Crystal & Symmetry & Case & Method & Formation energy [eV per atom] \\
\hline
Rb2MnF6 (rubidium hexafluoromanganate(IV)) & P6_3mc, hexagonal & - & r2SCAN+U & -2.94 \\
SrIn2 & P6_3/mmc, hexagonal & - & r2SCAN+rVV10 & -0.63 \\
ScAlN2 & Pmc2_1, orthorhombic & - & hybrid DFT (HSE06) & -1.59 \\
layered perovskite distrontium iridium tetroxide & - & - & DFT (r2SCAN) & -2.19 \\
MnPt2 & I4_1/amd, tetragonal & - & DFT (r2SCAN) & -0.60 \\
Rh16W7PO48 & Fmmm & no spin & DFT (r2SCAN) & -1.50 \\
SrIr4Ge6 & I-42m, tetragonal & - & DFT (r2SCAN) & -0.47 \\
In2Si2O7 (indium disilicate) & C2/m, monoclinic & - & DFT (r2SCAN) & -2.51 \\
Be15TiS16 & I-43m, cubic & - & DFT (r2SCAN) & -1.19 \\
AlGeSe3 & P-31m, trigonal & - & DFT (r2SCAN) & -0.62 \\
BiGaSe3 & Ama2, orthorhombic & - & HSE06+D3 & -0.51 \\
LiCoAs & P4/nmm, tetragonal & - & DFT-PBEsol & -0.52 \\